* tetragonal HgSc₄Zr (space group P4/mmm, no. 123): DFT-PBEsol density of states within about 0.4 eV of the Fermi level 1.378 states/eV per atom, highest zone-centre vibration of the computed cell 220.3 cm⁻¹
* Sn3Ge8C (space group P3m1): AM05 density of states within about 0.4 eV of the Fermi level 0.207 states/eV per atom
* tetragonal Al₄Cu₄Mo₃V (space group I4mm, no. 107): MN15-L density of states within about 0.4 eV of the Fermi level 0.442 states/eV per atom
* SnGeSi4 (space group P3m1), +1.6% uniaxial strain along [0001]: DFT (LDA) density of states within about 0.4 eV of the Fermi level 0.094 states/eV per atom, energy relative to the unstrained cell 2.766 meV/atom, uniaxial stress, positive in tension 2.471 GPa
* trigonal PtSTe (space group P3m1, no. 156): r2SCAN+D3(BJ) density of states within about 0.4 eV of the Fermi level 0.266 states/eV per atom, highest zone-centre vibration of the computed cell 276.8 cm⁻¹
* rhombohedral Te₈Ti₃Zr (space group R3̄m, no. 166), -0.5% uniaxial strain parallel to [11̄00]: OFR2 (remark: doubtful) density of states within about 0.4 eV of the Fermi level 0.424 states/eV per atom
* orthorhombic Ti₂VZn (space group Cmmm, no. 65): optB88-vdW density of states within about 0.4 eV of the Fermi level 1.405 states/eV per atom
* cubic InSbSn (space group F4̄3m, no. 216): hybrid DFT (HSE06) (remark: doubtful) density of states within about 0.4 eV of the Fermi level 0.429 states/eV per atom
* cubic Co₃PtSi₈ (space group Pm3̄m, no. 221): AM05 density of states within about 0.4 eV of the Fermi level 0.309 states/eV per atom
* orthorhombic Ba₄PSb (space group Cmcm, no. 63): r2SCAN+SOC (remark: doubtful) density of states within about 0.4 eV of the Fermi level 0.481 states/eV per atom
* tetragonal MgRh₄Zn₃Zr₄ (space group I4mm, no. 107), -2.4% uniaxial strain parallel to [001]: r2SCAN+rVV10 density of states within about 0.4 eV of the Fermi level 0.574 states/eV per atom, energy relative to the unstrained cell 4.243 meV/atom, uniaxial stress, positive in tension -3.634 GPa
* monoclinic Nb₂PdS₄Se₂ (space group C2/m, no. 12): SCAN+rVV10 density of states within about 0.4 eV of the Fermi level 0.154 states/eV per atom